Compound  Space group  Case  Functional  Calculated band gap [eV]
Sn3SeS5  P3m1, trigonal  (0001) in-plane biaxial strain of +0.75%  GW (G0W0 from HSE06)  2.0
GeSnS2Te2  P3m1, trigonal  at the lattice parameters of TiSnS2Te2  HSE06+D3(BJ)  0.0